We ran DFT-PBE on Fe$_{2}$CoPt in P2/m, #10 and found that its formation energy is -0.04 eV atom⁻¹.
We ran PBE+U on KMn$_{4}$SbO$_{7}$ in Cmc2$_{1}$, #36 and found that its formation energy is -1.99 eV atom⁻¹.
We ran PET-OMAD-S (machine-learned potential) on RhPt2Te6 in C2/m and found that its formation energy is -0.39 eV atom⁻¹.
We ran DFT-PBEsol on ordered HgSe$_{0.5}$Te$_{0.5}$ in Pmc2$_{1}$, #26 and found that its formation energy is -0.16 eV atom⁻¹.